Relaxed structures from a DFT study of these cases:
- the etch step (*Si)2(*SiH)CH + H(g) → (*Si)(*SiH)CH2 + *Si• (H• breaking the C-Si back bond, from the C side; C in place of the reacting Si atom) on Si(100)-(2×1), with one H on each dimer atom
- the etch step H(g) → H (on the site's neighbour Si), with none of the surface's bonds parted, though Si-Si is stretched to 2.9 Å (the first reaction of H• near the C-Si back bond of (*Si)2(*SiH)CH; C in place of the reacting Si atom) on Si(100)-(2×1), with one H on each dimer atom

They can include metastable forms, forms that only their symmetry keeps from distorting, and reference structures, such as a clean host or a free molecule. Many lattices were held, and may come from another functional. Learned potentials proposed many of the starting structures, and made any amorphous part.

A slab (1 C, 25 H and 55 Si atoms, net moment 1 μB), relaxed in r2SCAN+rVV10 with the first 32 atoms held:
81
Lattice="10.8715 0 0 0 10.8715 0 0 0 25" pbc="T T F"
H 0.806 0.806 6.005
H 6.239 0.804 6
H 1.912 1.912 6.005
H 7.35 1.914 6
H 3.524 3.524 6.005
H 8.957 3.522 6
H 4.63 4.63 6.005
H 10.068 4.632 6
H 0.804 6.239 6
H 6.242 6.242 6.005
H 7.348 7.348 6.005
H 1.914 7.35 6
H 3.522 8.957 6
H 8.959 8.959 6.005
H 4.632 10.068 6
H 10.066 10.066 6.005
Si 0 0 6.928
Si 5.436 0 6.928
Si 2.718 2.718 6.928
Si 8.154 2.718 6.928
Si 0 5.436 6.928
Si 5.436 5.436 6.928
Si 2.718 8.154 6.928
Si 8.154 8.154 6.928
Si 4.077 1.359 8.287
Si 9.513 1.359 8.287
Si 1.359 4.077 8.287
Si 6.795 4.077 8.287
Si 4.077 6.795 8.287
Si 9.513 6.795 8.287
Si 1.359 9.513 8.287
Si 6.795 9.513 8.287
Si 8.13 0.024 9.641
Si 5.46 2.685 9.638
Si 10.836 2.746 9.637
Si 2.688 5.468 9.629
Si 0.013 8.14 9.64
Si 5.405 8.192 9.641
Si 8.195 5.408 9.651
Si 2.748 10.837 9.658
Si 1.33 1.356 10.904
Si 4.066 4.082 10.891
Si 6.811 6.821 10.885
Si 9.505 9.519 10.925
Si 6.8 1.358 11.086
Si 9.535 4.074 11.114
Si 1.358 6.808 11.062
Si 4.076 9.499 11.128
Si 2.721 2.694 12.176
Si 5.464 5.439 12.153
Si 8.141 8.164 12.236
Si 0.002 10.867 12.24
Si 5.436 0.027 12.504
Si 8.15 2.714 12.499
Si 0.069 5.435 12.489
Si 2.722 8.088 12.52
Si 9.635 1.316 13.736
Si 3.98 1.495 13.719
Si 6.688 4.173 13.692
Si 4.09 6.492 13.708
Si 9.446 6.869 13.697
Si 6.836 9.416 13.743
Si 1.292 9.575 13.724
Si 1.487 4.392 14.178
C 3.336 4.927 14.601
Si 4.678 3.508 14.764
Si 2.234 0.503 14.925
Si 0.608 2.255 14.949
Si 7.646 5.938 14.91
Si 5.869 7.564 14.916
Si 10.36 8.658 14.932
Si 8.667 10.37 14.945
H 0.812 5.175 15.29
H 3.196 5.232 15.651
H 4.874 3.312 16.231
H 2.624 0.14 16.319
H 8.012 5.539 16.301
H 5.516 7.933 16.321
H 10.732 8.277 16.326
H 8.307 10.737 16.347
H 0.183 2.476 16.366

A slab (1 C, 25 H and 55 Si atoms, net moment 1 μB), relaxed in r2SCAN+rVV10 with the first 32 atoms held:
81
Lattice="10.8715 0 0 0 10.8715 0 0 0 22.5" pbc="T T F"
H 0.806 0.806 6.005
H 6.239 0.804 6
H 1.912 1.912 6.005
H 7.35 1.914 6
H 3.524 3.524 6.005
H 8.957 3.522 6
H 4.63 4.63 6.005
H 10.068 4.632 6
H 0.804 6.239 6
H 6.242 6.242 6.005
H 7.348 7.348 6.005
H 1.914 7.35 6
H 3.522 8.957 6
H 8.959 8.959 6.005
H 4.632 10.068 6
H 10.066 10.066 6.005
Si 0 0 6.928
Si 5.436 0 6.928
Si 2.718 2.718 6.928
Si 8.154 2.718 6.928
Si 0 5.436 6.928
Si 5.436 5.436 6.928
Si 2.718 8.154 6.928
Si 8.154 8.154 6.928
Si 4.077 1.359 8.287
Si 9.513 1.359 8.287
Si 1.359 4.077 8.287
Si 6.795 4.077 8.287
Si 4.077 6.795 8.287
Si 9.513 6.795 8.287
Si 1.359 9.513 8.287
Si 6.795 9.513 8.287
Si 8.129 0.023 9.644
Si 5.46 2.697 9.639
Si 2.69 5.457 9.639
Si 0.024 8.123 9.644
Si 5.418 8.169 9.637
Si 2.735 10.862 9.615
Si 10.829 2.752 9.65
Si 8.202 5.403 9.66
Si 1.329 1.34 10.884
Si 4.061 4.064 10.906
Si 6.797 6.779 10.91
Si 9.501 9.496 10.912
Si 4.083 9.541 11.033
Si 6.8 1.372 11.082
Si 1.356 6.782 11.089
Si 9.538 4.085 11.157
Si 10.837 0.007 12.218
Si 2.721 2.652 12.18
Si 5.4 5.442 12.217
Si 8.169 8.116 12.233
Si 2.687 8.23 12.407
Si 8.096 2.749 12.531
Si 5.459 10.849 12.456
Si 0.106 5.401 12.588
Si 4.274 6.976 13.541
Si 9.575 1.302 13.72
Si 3.975 1.351 13.673
Si 9.434 6.825 13.745
Si 6.919 9.451 13.704
Si 1.236 9.578 13.696
Si 1.613 3.896 13.803
Si 6.574 4.16 13.777
Si 2.193 0.45 14.919
Si 0.513 2.169 14.933
Si 4.667 3.218 14.894
H 3.372 5.381 14.852
Si 7.596 5.936 14.949
Si 5.972 7.708 14.942
Si 10.343 8.642 14.938
Si 8.682 10.379 14.938
C 3.075 4.324 14.992
H 2.718 4.255 16.029
H 2.604 0.061 16.3
H 0.158 2.548 16.335
H 5.044 2.877 16.296
H 5.528 8.093 16.313
H 10.755 8.295 16.331
H 8.28 10.743 16.328
H 7.956 5.579 16.354

A slab (1 C, 25 H and 55 Si atoms, net moment 1 μB), relaxed in r2SCAN+rVV10 with the first 32 atoms held:
81
Lattice="10.8715 0 0 0 10.8715 0 0 0 22.5" pbc="T T F"
H 0.806 0.806 6.005
H 6.239 0.804 6
H 1.912 1.912 6.005
H 7.35 1.914 6
H 3.524 3.524 6.005
H 8.957 3.522 6
H 4.63 4.63 6.005
H 10.068 4.632 6
H 0.804 6.239 6
H 6.242 6.242 6.005
H 7.348 7.348 6.005
H 1.914 7.35 6
H 3.522 8.957 6
H 8.959 8.959 6.005
H 4.632 10.068 6
H 10.066 10.066 6.005
Si 0 0 6.928
Si 5.436 0 6.928
Si 2.718 2.718 6.928
Si 8.154 2.718 6.928
Si 0 5.436 6.928
Si 5.436 5.436 6.928
Si 2.718 8.154 6.928
Si 8.154 8.154 6.928
Si 4.077 1.359 8.287
Si 9.513 1.359 8.287
Si 1.359 4.077 8.287
Si 6.795 4.077 8.287
Si 4.077 6.795 8.287
Si 9.513 6.795 8.287
Si 1.359 9.513 8.287
Si 6.795 9.513 8.287
Si 8.13 0.025 9.643
Si 5.457 2.692 9.637
Si 10.856 2.736 9.636
Si 8.163 5.42 9.616
Si 2.696 5.464 9.638
Si 0.03 8.129 9.643
Si 5.403 8.195 9.651
Si 2.752 10.823 9.661
Si 1.374 1.357 10.91
Si 4.089 4.091 10.903
Si 6.812 6.823 10.889
Si 9.527 9.523 10.91
Si 9.484 4.071 11.032
Si 6.782 1.354 11.081
Si 1.373 6.799 11.088
Si 4.071 9.485 11.158
Si 2.711 2.756 12.215
Si 5.498 5.429 12.182
Si 8.145 8.189 12.22
Si 0.036 10.856 12.231
Si 10.797 5.468 12.405
Si 5.407 0.057 12.53
Si 8.174 2.696 12.456
Si 2.753 8.047 12.589
Si 1.186 3.889 13.544
Si 9.577 1.238 13.7
Si 6.802 4.179 13.675
Si 9.451 6.92 13.696
Si 6.854 9.453 13.724
Si 1.33 9.592 13.743
Si 3.994 1.579 13.772
Si 4.256 6.536 13.807
Si 2.218 0.559 14.947
Si 0.45 2.186 14.939
Si 4.936 3.48 14.896
H 2.776 4.797 14.919
Si 7.706 5.961 14.918
Si 5.987 7.639 14.933
Si 10.386 8.684 14.939
Si 8.651 10.347 14.938
C 3.84 5.081 15.014
H 3.957 5.446 16.043
H 0.064 2.627 16.311
H 5.276 3.095 16.297
H 8.095 5.549 16.299
H 5.606 7.991 16.335
H 10.735 8.273 16.331
H 8.287 10.751 16.328
H 2.575 0.198 16.351
